{"formula": "amorphous B0.6Nd0.4O1.5 on GaN", "xc": "dielectric-dependent PBE0", "remark": "a learned potential made the glass; 4f levels left out", "calculated E_g,ins [eV]": 7.136}
{"formula": "largely disordered AlHf–a-HfO2 interface, interfacial oxygen 7 nm⁻²", "xc": "r2SCAN with HSE06 band edges", "remark": "a learned potential made the glass; doubtful", "p-SBH [eV]": 4.513}